{"compound": "Cd4Ti2N", "space_group": "P-3m1, #164", "method": "r2SCAN, with faces that a learned potential relaxed and DFT didn't", "energy of formation of a 5 nm nanocrystal based on surface slabs optimised with an ML potential instead of DFT [eV/atom]": -0.484}
{"compound": "EuLi2S2", "space_group": "P-3m1, #164", "method": "r2SCAN, with faces that a learned potential relaxed and DFT didn't", "energy of formation of a 5 nm nanocrystal based on surface slabs optimised with an ML potential instead of DFT [eV/atom]": -1.778}
{"compound": "AlSrGeH", "space_group": "P3m1, #156", "system": "face: (0 0 1)", "method": "r2SCAN, with faces that a learned potential relaxed and DFT didn't", "energy of formation of a 5 nm nanocrystal based on surface slabs optimised with an ML potential instead of DFT [eV/atom]": -0.454}
{"compound": "Sc2SrSb", "space_group": "Cmcm, #63", "method": "r2SCAN+rVV10, with faces that a learned potential relaxed and DFT didn't", "energy of formation of a 5 nm nanocrystal based on surface slabs optimised with an ML potential instead of DFT [eV/atom]": -0.551}
{"compound": "NbO2 (niobium dioxide)", "space_group": "I41/a, #88", "method": "r2SCAN, with faces that a learned potential relaxed and DFT didn't", "energy of formation of a 5 nm nanocrystal based on surface slabs optimised with an ML potential instead of DFT [eV/atom]": -2.652}
{"compound": "wolframite-type scandium niobate", "space_group": "P2/c, #13", "method": "r2SCAN, with faces that a learned potential relaxed and DFT didn't", "energy of formation of a 5 nm nanocrystal based on surface slabs optimised with an ML potential instead of DFT [eV/atom]": -3.233}
{"compound": "GdBC", "space_group": "P-6m2", "system": "face: (0 0 1)", "method": "PBE, with faces that a learned potential relaxed and DFT didn't", "energy of formation of a 5 nm nanocrystal based on surface slabs optimised with an ML potential instead of DFT [eV/atom]": -0.152}
{"compound": "LaNa", "space_group": "P-3m1, #164", "system": "face: (0 0 1)", "method": "BEEF-vdW, with faces that a learned potential relaxed and DFT didn't", "energy of formation of a 5 nm nanocrystal based on surface slabs optimised with an ML potential instead of DFT [eV/atom]": 0.181}